Computed values

W<sub>5</sub>Si<sub>3</sub> (I4/mcm), off-stoichiometric, +0.2 at.% Si by r2SCAN + dilute-defect thermodynamics (remark: this method missed its lab check on diffusion in compounds) -> effective activation energy at 300 °C of diffusion by the W vacancy, formation plus migration (in the basal plane) 4.52 eV, effective activation energy at 300 °C of diffusion by the Si interstitial, formation plus migration (in the basal plane) 6.05 eV